DFT results

We ran HSE06@PBE on a 2D slab of NaAgBi2Cl8 and found that its VBM depth below vacuum is 7.42 eV.

We ran MS2 on a 2D slab of WSSe in R3m (thickness 1 layer) (remark: doubtful) and found that its VBM depth below vacuum is 5.90 eV.

We ran PW91 on Li2HfN2(10-11) in P-3m1 (film thickness 10.0 Å) and found that its VBM depth below vacuum is 3.13 eV.

We ran DFT (r2SCAN) on a sheet of Janus PtSSe in P3m1 (1 layer) (remark: doubtful) and found that its VBM depth below vacuum is 6.64 eV.

When HgGeNAs(11-20) in P3m1 (film thickness 7.7 Å) is calculated with PBEsol+D3(BJ), the VBM depth below vacuum is 5.24 eV.

When a 2D slab of 1T-HfS2 in P-3m1 (2 monolayers) is calculated with hybrid DFT (HSE06), the VBM depth below vacuum is 6.89 eV.

When ZnCd2Se2Te(11-20) in P3m1 (film thickness 4.4 Å) is calculated with DFT-PBE, the VBM depth below vacuum is 5.64 eV.

When In2Ga2AlP5(11-20) in R3m (film thickness 6.0 Å) is calculated with DFT-PBE, the VBM depth below vacuum is 5.41 eV.

We ran DFT-PBEsol on InGaAlP3(11-20) in P3m1 (film thickness 7.9 Å) and found that its VBM depth below vacuum is 5.46 eV.

When a slab cut parallel to the (100) plane of ZrO2 (roughly 10 Å in thickness, outermost O sites occupied by S) is calculated with DFT-PBEsol, the VBM depth below vacuum is 6.58 eV.

We ran DFT-PBEsol on the (11-20) surface of GaAlO3 in R3c (9.8 Å film) and found that its VBM depth below vacuum is 7.11 eV.

We ran TPSS on K2Zn6O7(1 1 0) in P4_2/mnm (film thickness 7.7 Å) and found that its VBM depth below vacuum is 3.27 eV.

We ran revPBE+D3(BJ) on rock-salt CsBr(0 0 1) in Fm-3m (film thickness 7.2 Å) and found that its VBM depth below vacuum is 5.53 eV. As measured, CsBr (Pm-3m) has an ionisation energy of 7.29 eV (photoelectric threshold).

When a sheet of BiSbTe3 in P21/m (2 layers) is calculated with HSE06@PBE, the VBM depth below vacuum is 4.85 eV.

We ran PBE+D3(BJ) on a 2D slab of 3R-MoSe2 (3 monolayers) (remark: doubtful) and found that its VBM depth below vacuum is 4.85 eV.

When the (11-20) surface of InAlN2 in P3m1 (5.0 Å film) is calculated with DFT-PBEsol, the VBM depth below vacuum is 5.19 eV.

When the (1 1 0) facet of lime (CaO) (film thickness 13.3 Å) is calculated with PBE+D4, the VBM depth below vacuum is 3.58 eV.

We ran rev-vdW-DF2 on LiInSe2(0 1 0) in Pna2_1 (film thickness 8.4 Å) and found that its VBM depth below vacuum is 6.15 eV.

We ran revPBE+D3(BJ) on the (010) surface of SnGeSi in Cm (4.2 Å film, hydrogen-capped) and found that its VBM depth below vacuum is 4.98 eV.

When R8 Sn(11-20) (hydrogen-terminated film, 12.7 Å thick) is calculated with RPBE+D3, the VBM depth below vacuum is 4.13 eV.

When InGaAlAs3(11-20) in P3m1 (film thickness 8.3 Å) is calculated with DFT-PBE, the VBM depth below vacuum is 5.08 eV.

When a sheet of SbBr3 in C2/m (2 layers) is calculated with HSE06@PBE, the VBM depth below vacuum is 7.07 eV.

When a 2D slab of AlIn3Ga2Se6 is calculated with PBE+D3 (remark: doubtful), the VBM depth below vacuum is 5.82 eV.

We ran PBE+D3(BJ) on ordered Sn0.75Ge0.25(11-20) in P3m1 (hydrogen-terminated film, 9.1 Å thick) and found that its VBM depth below vacuum is 4.76 eV.